First-principles data

When Mo_4/ML-MoTe₂ (ML = monolayer) (lowest total energy among the structures sampled, no cluster-surface reaction) is calculated with r2SCAN+rVV10 (remark: this method missed its lab check; rests on an intact structure that is metastable against reacting with the surface), the reaction energy for dissociation into adsorbed fragments of 2 and 2 atoms is 3.02 eV.